Calculated properties

According to r2SCAN, the magnesium zinc silicide MgZnSi in F4̄3m, cubic has a formation energy of 0.00 eV per atom.
According to MACE-MPA-0 (machine-learned potential), Sc2SeO in R-3m has a formation energy of -2.21 eV per atom.
According to r2SCAN, MgCdZn4Se4STe in P1 has a formation energy of -0.89 eV per atom.
At the SevenNet-l3i5 (machine-learned potential) level, NbPdAl intermetallic in I4mm, tetragonal shows a formation energy of -0.50 eV per atom.
At the TM level, the indium gallium phosphide In₃Ga₄P₇ in R3m, rhombohedral (remark: doubtful: it includes the strain energy of another functional's geometry) shows a formation energy of -0.24 eV per atom.
At the PET-OMAD-S (machine-learned potential) level, MgMoIr₂ intermetallic in P4/mmm, tetragonal shows a formation energy of -0.30 eV per atom.
At the PBEsol+D3(BJ) level, Mg₄RbP₂As in P4/mmm, tetragonal shows a formation energy of -0.63 eV per atom.
At the r2SCAN+SOC level, the calcium gallium nitride CaGaN in P4₂/mmc, tetragonal shows a formation energy of -0.47 eV per atom.
According to PBEsol, ordered NaZnGe₀.₅Sn₀.₅ in P6̄m2, hexagonal has a formation energy of -0.04 eV per atom.
At the r2SCAN level, CuNa₄KO₂Se in P4/mmm, tetragonal shows a formation energy of -1.25 eV per atom.
At the r2SCAN+rVV10 level, Hf₃Ru₂Co intermetallic in P4/mmm, tetragonal shows a formation energy of -0.65 eV per atom.
At the LDA level, ordered BaCa₂PSb₀.₅As₀.₅ in I4mm, tetragonal shows a formation energy of -1.05 eV per atom.